Calculated properties

Mg4Se2I3Br (Cm, No. 8); optB86b-vdW; volume 27 Å³ per atom
YWN3 (R3c, No. 161); r²SCAN; volume 12 Å³ per atom